DFT results

Calculations on ZrPt6Zn5 [#12] with AM05 yield a near-Fermi-level density of states (DOS, window half-width ≈ 0.4 eV) of 0.255 states/eV per atom. With LDA, we obtain for Mn_Ti in NiAs-type titanium(II) selenide (site fraction 1/18) a near-Fermi-level density of states (DOS, window half-width ≈ 0.4 eV) of 0.963 states/eV per atom, a spin polarisation of the electronic states near the Fermi level of -2.77 %, a total spin moment per cell of 2.564 μ_B and a maximum local spin moment of 3.487 μ_B. With HSE03, we obtain for a vanadium dopant on a molybdenum site (14-fold site) in Mo4Co3 [#191] (doped with 25% vanadium) (remark: doubtful) a near-Fermi-level density of states (DOS, window half-width ≈ 0.4 eV) of 0.665 states/eV per atom. Calculations on 4H-elemental silver [#194] with PBEsol yield a near-Fermi-level density of states (DOS, window half-width ≈ 0.4 eV) of 0.285 states/eV per atom. With PBEsol, we obtain for Al_Ge in Sc4Rh7Ge6 [#229] (site fraction 1/12) a near-Fermi-level density of states (DOS, window half-width ≈ 0.4 eV) of 0.454 states/eV per atom. With LDA, we obtain for Pt_Cu in TiNiCuZn [#216] (site fraction 1/8) a near-Fermi-level density of states (DOS, window half-width ≈ 0.4 eV) of 0.680 states/eV per atom. Calculations on Lu_Ba (next to 12 Ba) in ordered Ba0.75Sr0.25 [#187] (site fraction 1/27) with r²SCAN+SOC yield a near-Fermi-level density of states (DOS, window half-width ≈ 0.4 eV) of 1.678 states/eV per atom. Calculations on Hf2NiAsP [#194] with r2SCAN yield a near-Fermi-level density of states (DOS, window half-width ≈ 0.4 eV) of 0.249 states/eV per atom. With PBEsol, we obtain for a neutral Au vacancy (site 1 of 7) in PdAu14In [Amm2] (32-atom cell) a near-Fermi-level density of states (DOS, window half-width ≈ 0.4 eV) of 0.287 states/eV per atom. With MS0, we obtain for La5Ga2Sn [I4/mcm] a near-Fermi-level density of states (DOS, window half-width ≈ 0.4 eV) of 1.050 states/eV per atom. Calculations on V_Pt^{×} (next to 10 Cu and 2 Pt) in Pt3Cu5 [#65] (32-atom simulation cell) with HISS yield a near-Fermi-level density of states (DOS, window half-width ≈ 0.4 eV) of 0.308 states/eV per atom. Calculations on Nb_Ta (site 3 of 3) in Ta5Mo4 [#164] (site fraction 1/20) with PBEsol yield a near-Fermi-level density of states (DOS, window half-width ≈ 0.4 eV) of 0.780 states/eV per atom. Calculations on Sb substituting for Sn (8-fold site) in Hf5Sn4 [P63/mcm] (1 in 16) with r²SCAN+rVV10 yield a near-Fermi-level density of states (DOS, window half-width ≈ 0.4 eV) of 0.449 states/eV per atom. Calculations on As_Sn (site 5 of 7) in ordered Sn0.4375Ge0.375Si0.1875 [#156] (site fraction 1/21) with r2SCAN yield a near-Fermi-level density of states (DOS, window half-width ≈ 0.4 eV) of 0.184 states/eV per atom. Calculations on Nb6MoSn [#200] with BEEF-vdW yield a near-Fermi-level density of states (DOS, window half-width ≈ 0.4 eV) of 0.768 states/eV per atom. With PBEsol, we obtain for V_Pt^{×} (next to 4 In, 6 Pd and 2 Pt) in PtPdIn [#12] (36-atom simulation cell) a near-Fermi-level density of states (DOS, window half-width ≈ 0.4 eV) of 0.356 states/eV per atom.